DFT results

[SevenNet-0 (machine-learned potential)] Co2AgCu (space group No. 8), neutral Cu antisite on the Co site (next to 9 Co and 3 Cu), vs. pure elements, 36 atoms/cell: formation energy = 0.39 eV
[PET-OMAD-S (machine-learned potential)] Mo3Pt2Cu3 (space group No. 115), neutral Cu monovacancy (next to 4 Cu, 4 Mo and 4 Pt), vs. pure elements, 32 atoms/cell: formation energy = 1.40 eV
[r2SCAN+SOC] MgHf12Al3 (space group No. 123), neutral Hf monovacancy (site 2 of 5), vs. pure elements, 32 atoms/cell (remark: doubtful: it includes the strain energy of another functional's geometry): formation energy = 2.08 eV
[LDA] CdZn3S3Te (space group No. 8), neutral Zn monovacancy (site 1 of 3), vs. pure elements, 32 atoms/cell (remark: doubtful: it includes the strain energy of another functional's geometry): formation energy = 2.55 eV
[MACE-MPA-0 (machine-learned potential)] Sc3Sb2Te (space group No. 194), neutral Te antisite on the Sc site (next to 6 Sb), vs. pure elements, 48 atoms/cell: formation energy = 3.97 eV
[MACE-MPA-0 (machine-learned potential)] La2PdCu3Ge4 (space group P-4m2), neutral Cu-on-La antisite, 30-atom cell, from the pure elements: formation energy = 4.27 eV
[PBEsol] Ca2Pd3Zn (space group No. 166), neutral Zn monovacancy, vs. pure elements, 24 atoms/cell: formation energy = 1.94 eV
[HSE06] Ti4TaRu3Cu2 (space group No. 8), neutral Cu monovacancy (14-fold site), vs. pure elements, 30 atoms/cell (remark: doubtful: it includes the strain energy of another functional's geometry): formation energy = 1.02 eV
[TM] Zr4ZnGa (space group No. 124), neutral Zn antisite on the Zr site, vs. pure elements, 24 atoms/cell (remark: doubtful: it includes the strain energy of another functional's geometry): formation energy = 0.99 eV
[HSE06] In2Ga3Al2N7 (space group No. 8), neutral N monovacancy (next to 2 Al, 1 Ga and 1 In), vs. pure elements, 42 atoms/cell (remark: doubtful: it includes the strain energy of another functional's geometry): formation energy = 4.28 eV
[PBEsol] Ga6AlP6As (space group No. 160), neutral P antisite on the Ga site (site 5 of 6), vs. pure elements, 42 atoms/cell: formation energy = 2.69 eV
[SCAN] GaAlS3 (space group No. 1), neutral Al monovacancy (4-fold site), vs. pure elements, 30 atoms/cell (remark: doubtful: it includes the strain energy of another functional's geometry): formation energy = 5.29 eV
[HSE06] Hg2Zn3S4Se (space group No. 119), neutral Zn interstitial, vs. pure elements, 30 atoms/cell: formation energy = 1.90 eV
[r2SCAN+D3(BJ)] HfSn3O8 (space group No. 3), neutral O monovacancy (site 1 of 4), vs. pure elements, 24 atoms/cell: formation energy = 4.71 eV
[MACE-MPA-0 (machine-learned potential)] Ge7Si5 (space group No. 6), neutral Si monovacancy (site 2 of 5), supercell of 24 atoms, under silicon-rich conditions: formation energy = 2.26 eV
[r2SCAN+rVV10] RuCo3Si8 (space group Fmmm), neutral Co vacancy (site 1 of 2), 24-atom cell, from the pure elements (remark: doubtful: it includes the strain energy of another functional's geometry): formation energy = 2.04 eV